First-principles data

Q: What does PET-MAD-S 1.6 (machine-learned potential) give for CaAg4P2 in No. 65?
A: The bulk elastic modulus is 77 GPa.

Task: estimate the GGA-PBEsol result for CuSn2 in No. 225 (on the lattice of IrSn2).
Answer: bulk elastic modulus 82 GPa